Simulation summary

formula  symmetry  system  method  remark  result
ReSTe  R3m, No. 160  -  DFT (LDA)  -  near-Fermi-level density of states (DOS, window half-width ≈ 0.2 eV) 0.803 states/eV per atom; avg. Fermi velocity vF 2.966 10⁵ m/s
FeCoSeTe  Pmm2, No. 25  -  rev-vdW-DF2  -  near-Fermi-level density of states (DOS, window half-width ≈ 0.2 eV) 0.546 states/eV per atom; avg. Fermi velocity vF 3.236 10⁵ m/s
(11-20)-oriented LuHf2Zr surface  P-6m2, No. 187  d_slab = 9.7 Å  DFT-PBEsol  -  near-Fermi-level density of states (DOS, window half-width ≈ 0.2 eV) 1.104 states/eV per atom
(100)-oriented orthorhombic Ni3Sn2 surface  -  d_slab = 14.1 Å  DFT (LDA)  -  near-Fermi-level density of states (DOS, window half-width ≈ 0.2 eV) 0.715 states/eV per atom
(100)-oriented Pt3Pd2 surface  C2/m, No. 12  d_slab = 12.0 Å  vdW-DF-C09  -  near-Fermi-level density of states (DOS, window half-width ≈ 0.2 eV) 1.770 states/eV per atom
(001)-oriented CoPt surface  P2/m, No. 10  d_slab = 6.5 Å  DFT-r2SCAN  -  near-Fermi-level density of states (DOS, window half-width ≈ 0.2 eV) 0.935 states/eV per atom; spin polarization near the Fermi level -67.66 %; maximum local spin moment 2.108 μB
GaAl2  I4/mmm  (001) surface, 17.6 Å film  PBE+D2  -  near-Fermi-level density of states (DOS, window half-width ≈ 0.2 eV) 0.405 states/eV per atom
RhPb2  I4/mcm, No. 140  -  DFT-PBEsol  -  near-Fermi-level density of states (DOS, window half-width ≈ 0.2 eV) 0.542 states/eV per atom
Mo  Im-3m  (110) surface, 20.1 Å film  optB86b-vdW  -  near-Fermi-level density of states (DOS, window half-width ≈ 0.2 eV) 0.779 states/eV per atom
(100)-oriented HfWTe8 surface  P422, No. 89  d_slab = 19.8 Å  RPBE  -  near-Fermi-level density of states (DOS, window half-width ≈ 0.2 eV) 0.570 states/eV per atom
(100)-oriented rutile vanadium dioxide surface  -  d_slab = 11.4 Å  r²SCAN+rVV10  doubtful  near-Fermi-level density of states (DOS, window half-width ≈ 0.2 eV) 0.629 states/eV per atom
rhodium  -  (110) film, ca. 8 Å thick, outermost rhodium exchanged for nickel  rev-vdW-DF2  -  near-Fermi-level density of states (DOS, window half-width ≈ 0.2 eV) 1.732 states/eV per atom; spin polarization near the Fermi level -7.71 %; maximum local spin moment 0.640 μB